First-principles data

compound  symmetry  case  theory  remark  result
CsRbK₂Lu₄P₄O₂  Amm2, #38  -  r2SCAN meta-GGA  doubtful  directionally averaged hole effective mass (harmonic mean) 1.367 m₀
BiSb₃Te₆  Pm, #6  two-dimensional structure, 2-layer-thick film  rev-vdW-DF2  -  directionally averaged hole effective mass (harmonic mean) 0.221 m₀
LaLu₃Al₄O₁₂  Im-3m, #229  -  DFT (PBEsol)  -  directionally averaged hole effective mass (harmonic mean) 0.763 m₀; max. Γ phonon freq. (computed cell) 819.7 cm⁻¹
InAl₅P₂As₄  P1, #1  -  DFT (PBEsol)  -  directionally averaged hole effective mass (harmonic mean) 0.251 m₀
Cs₂Hg₂Br₂ICl₃  Pm, #6  -  DFT (PBEsol)  doubtful  directionally averaged hole effective mass (harmonic mean) 1.426 m₀
BiSbV₂O₈  I-4, #82  -  r2SCAN+rVV10  -  directionally averaged hole effective mass (harmonic mean) 1.219 m₀
CuAgB₂S₄  I-4, #82  -  mBJ  -  directionally averaged hole effective mass (harmonic mean) 1.358 m₀
Rb₂PdBr₄Cl₂  I4/mmm, #139  -  TASK  doubtful  directionally averaged hole effective mass (harmonic mean) 1.312 m₀